Q: What does DFT (r2SCAN) give for GaCo5Mn4 (P4/mmm)?
A: The density is 8.37 g/cm³, the energy above competing phases is 60 meV/atom, the cohesive energy is 4.08 eV/atom and the states at Fermi level is 0.63 per eV per atom.

Task: estimate the DFT (r2SCAN) result for Pd6Pr3Sb5 (Pmmn).
Answer: density 8.98 g/cm³, energy above competing phases -15 meV/atom and states at Fermi level 0.43 per eV per atom

Task: estimate the DFT (r2SCAN) result for InRu2O6 (P321).
Answer: density 6.95 g/cm³, energy above competing phases 123 meV/atom, cohesive energy 4.75 eV/atom and states at Fermi level 0.23 per eV per atom

Measurements on BaCu2SnSe4 (Ama2) find a density of 5.501 g/cm³ (orthorhombic, calculated from X-ray cell).
Task: estimate the r2SCAN+rVV10 result for BaCu2SnSe4 (Ama2).
Answer: density 5.56 g/cm³, energy above competing phases 4 meV/atom and cohesive energy 3.97 eV/atom

Task: estimate the DFT (r2SCAN) result for Al7GaAg8S16 (I-4).
Answer: density 3.99 g/cm³, energy above competing phases 0 meV/atom and cohesive energy 3.94 eV/atom

Task: estimate the DFT (r2SCAN) result for BaHfB2O6 (R-3).
Answer: density 5.53 g/cm³, energy above competing phases -34 meV/atom and cohesive energy 6.99 eV/atom

Task: estimate the r2SCANh result for Hf2AlN MAX phase (P63/mmc).
Answer: density 10.60 g/cm³ and energy above competing phases 38 meV/atom

Task: estimate the r2SCAN+rVV10 result for Y4BeBr5 (C2/m).
Answer: density 4.57 g/cm³, energy above competing phases 5 meV/atom, cohesive energy 4.35 eV/atom and states at Fermi level 0.29 per eV per atom

Q: What does r2SCAN+U give for VMnO4 (Cmcm)?
A: The density is 3.99 g/cm³ and the energy above competing phases is 29 meV/atom.

Q: What does DFT (r2SCAN) give for CuZn2GaTe4 (I-42m)?
A: The density is 5.75 g/cm³, the energy above competing phases is 5 meV/atom and the cohesive energy is 2.79 eV/atom.

Task: estimate the r2SCAN+U result for V2HfO6 (C2/m).
Answer: density 5.10 g/cm³ and energy above competing phases 57 meV/atom

Q: What does DFT (r2SCAN) give for wurtsalt ZrZnN2 (P3m1)?
A: The density is 6.24 g/cm³, the energy above competing phases is -57 meV/atom and the cohesive energy is 5.31 eV/atom.